Calculated properties

gas-phase reaction Mg(iBu)2 → MgH(iBu) + Me2C=CH2 by r²SCAN-D4//PBE0-D3(BJ) (remark: not checked against measurements) -> 298 K reaction enthalpy 86.6 kJ/mol
Σ5(310) symmetric tilt grain boundary with tilt axis [001] in fcc rhodium by LAK + Landauer transport (remark: the same calculation in r2SCAN missed its lab check) -> areal resistance 0.504 fΩ m², mean electron reflection probability 54.6 %, Landauer conductance per unit area 1.082 ×10¹⁵ S/m²
CH$_{2}$CHCH$_{2}$-precovered Ir(111) (1.9 CH$_{2}$CHCH$_{2}$ per nm²) with adsorbed O$_{2}$, periodic surface cell of 1.03 square nanometres by RPBE//rev-vdW-DF2 (remark: the same calculation in rev-vdW-DF2 missed its lab check on clean surfaces) -> adsorption energy E$_{ads}$ (negative = bound) -0.91 eV, adsorption energy relative to that on the clean surface (positive = destabilized) -0.04 eV
hydroxyl-covered monoclinic HfO$_{2}$(-111) with OH densities of 2.3 nm⁻² (terminal) and 2.3 nm⁻² (bridging), N atom (bonded to 2 C and Si; accepting an H bond from O) of intact adsorbed SiH3(NiPr2), adsorbed at an areal density of 0.76/nm² by r²SCAN+rVV10 -> bonded N–C distance 1.49 Å, bonded N–Si distance 1.76 Å, H···acceptor distance of the hydrogen bond accepted from O 1.67 Å, vertical position with respect to the top non-H surface atom prior to adsorption 1.8 Å
zinc-blende SiC (3C, F-43m) with 3.7% Al substitution on the C sublattice (1.8×10²¹ dopants/cm³), periodic dopants in the neutral charge state, lattice vectors of the r2SCAN-relaxed undoped host, spin-orbit effects omitted by HSE06 on r²SCAN geometries (remark: not checked against measurements) -> band velocity relative to the undoped band's (corrected for the array's band folding, valence band, at the level that one hole per dopant would reach) 0.73, spectral weight retained by the unfolded valence band at the level one hole per dopant would reach 66 %, share of the band on Al (valence band, at the level that one hole per dopant would reach) 1.3 %, share of the band on the replaced atom before doping (valence band, at the level that one hole per dopant would reach) 2.7 %
GaAs (gallium arsenide) (P6$_{3}$mc), extrinsic SF on (0001), with a periodicity of 56 Å by TASK on r²SCAN geometries (remark: not checked against measurements) -> calculated E$_{g}$ without the fault 1.676 eV
reaction Hf(N(CH3)2)(NH)* → Hf(N(CH3)2)N* + H* on Hf/N-terminated HfN(100) by RPBE//rev-vdW-DF2 (remark: this method puts whole depositions too far uphill; the program warned about an electronic state) -> reaction energy at infinite separation of the adsorbed species 0.42 eV
gaseous HfF2(NH3), name: amminedifluorohafnium by PBE0-D3(BJ)//ωB97X-D3(BJ) (remark: not checked against measurements; the spin-orbit correction may lower a closed shell slightly too much) -> IP_vert 6.25 eV, adiabatic IE 5.82 eV, EA_vert 0.36 eV, adiabatic electron affinity (optimised anion fragmented but still loosely held together) 0.21 eV
the gas-phase dissociative ionization e⁻ + TiCl4(AsH3) → TiCl3(AsH3) + Cl⁺ + 2 e⁻ by PBE0-D3(BJ)//ωB97X-D3(BJ) (remark: not checked against measurements) -> thermodynamic threshold energy at 0 K 16.28 eV
amorphous organosilicate dielectric (SiCOH) with a CH$_{2}$ bridge fraction of 0.25 (model composition Si$_{32}$C$_{16}$O$_{48}$H$_{32}$), one CO molecule, one cell's permeation bottleneck, inside a 7 Si/1 C/6 O ring, center 2.02 Å from the nearest original glass atom position, tightest contact 2.13 Å from O to H by transition-state theory on r²SCAN+rVV10 (remark: not checked against measurements; the glass is a bond-switching model; uncertain by an order of magnitude or more; a real film may be far more permeable) -> log₁₀[P/(mol m⁻¹ s⁻¹ Pa⁻¹)] (that cell, dilute gas, 25 °C) -33.4, log₁₀[P/(mol m⁻¹ s⁻¹ Pa⁻¹)] (that cell, dilute gas, 200 °C) -26.8, log₁₀[P/(mol m⁻¹ s⁻¹ Pa⁻¹)] (that cell, dilute gas, 400 °C) -23.4
InAl$_{7}$N$_{8}$ (Cm), $\mathrm{As_{N}}$ defect, ordered alloy, Wyckoff position 2a, coordinated by 4 Al at an average distance of 1.94 Å by HSE -> d$_{NN}$(As–Al) at q = 0 2.29 Å, magnitude of the As displacement from its lattice site for defect charge 0 0.10 Å
gaseous MoCp2Br, name: bromobis(cyclopentadienyl)molybdenum by ωB97M-V//ωB97X-D3(BJ) (remark: spin-contaminated) -> proportion of Mo 4d character in the vertically ionised molecular orbital 70 %, proportion of C 2p character in the vertically ionised molecular orbital 17 %, proportion of Br 4p character in the vertically ionised molecular orbital 11 %, r.m.s. radius of the orbital that loses an electron on vertical ionisation 1.7 Å
a-In–Ga–Zn–O with cation ratio In:Ga:Zn = 5:1:6, O atom (neighbours Ga at 1.84 Å (which has 4 O), In at 2.21 Å (6 O), In at 2.36 Å (5 O)), quenched sample no. 3, free of defects by HSE06 ΔSCF on r²SCAN geometries (remark: not checked against measurements; a learned potential made the glass) -> O 1s core-level binding energy shift relative to the O average in the defect-free film -0.03 eV
[AsCl$_{3}$] in aqueous solution, trigonal pyramidal, S = 0 by B3LYP-D4/C-PCM with no outer waters -> bond length d(As-Cl) 2.233 Å
H⁺ bonded to O at the 180° (11-20) domain wall in wurtzite ZnO, one defect of charge +1 per 116 Å² of armchair inversion boundary by PBEsol on r²SCAN+rVV10 geometries (remark: not checked against measurements; the defect partly reverses its neighbours; uncorrected for its images' field, which can attract the wall) -> E$_{b}$ to the domain wall (positive if attractive) 0.317 eV, absolute value of the defect energy difference between the two domains 0.000 eV
TiSi$_{2}$ (titanium disilicide) (Fddd), V_Ti-V_Si divacancy, axes labelled so that c > b > a by r²SCAN (remark: not checked against measurements; a lower path may exist) -> migration volume along c -3.1 Å³, Vineyard attempt frequency along c 110 THz, unstable-mode frequency (magnitude) at the saddle point for diffusion along [001] 3.1 THz